H/InN(0001), with the reaction site excluded from the H coverage, reaction H2(g) + C2H5* → H* + C2H6(g) (exchange with a surface group; the molecule's H atom bonds to the surface group's C atom, and the rest of the molecule stays on the surface) at a surface In atom, H on three top atoms in four, a neighbouring In bears H, 1.30 nm² cell by r²SCAN+rVV10 -> Bader charge of reacting In (TS) 1.50 e, Bader charge of reacting C (TS) -0.37 e